DFT results

| crystal | system | method | remark | result |
|---|---|---|---|---|
| amorphous SiO2 on amorphous InGaZnO4 | model's 2 O atoms bonded to three In and one Zn in the amorphous InGaZnO4 in a stack | PBEsol on HSE06 geometries | atoms' shifts narrowly missed their lab check; one small model of the interface | mean initial-state O 1s binding-energy shift (relative to the mean line inside the amorphous InGaZnO4) 0.02 eV; lowest initial-state O 1s binding-energy shift (relative to the mean line inside the amorphous InGaZnO4) -0.02 eV; highest initial-state O 1s binding-energy shift (relative to the mean line inside the amorphous InGaZnO4) 0.06 eV |
| a shorted capacitor of polar (Pca21) Hf0.5Zr0.5O2 (111) between Ru(0001) electrodes | 6 cation planes thick, ordered alloy, hcp Ru strained to fit the film, abrupt single-domain model, polarization counted from cubic fluorite, with 1/2 F added for each outermost cation at its top interface, polarized away from the top interface | LDA on r²SCAN+rVV10 geometries | the same calculation in HSE06 missed its lab check | electron barrier (interface that the polarization points away from) 1.47 eV; electron barrier (interface that the polarization points toward) 1.71 eV; hole barrier (interface that the polarization points away from) 2.52 eV; hole barrier (interface that the polarization points toward) 2.27 eV |